HfZr<sub>3</sub>N<sub>4</sub> (Cmmm)
functional: vdW-DF-cx
density of states within about 0.4 eV of the Fermi energy: 0.319 states/eV per atom